Calculated properties

Ca<sub>4</sub>Au (C2/m, monoclinic), oxygen interstitial defect by r²SCAN -> binding energy of one added O atom 5.84 eV, volume that one added O atom takes up -7.2 Å³, change of the cell's net moment with one O atom added 0.00 μB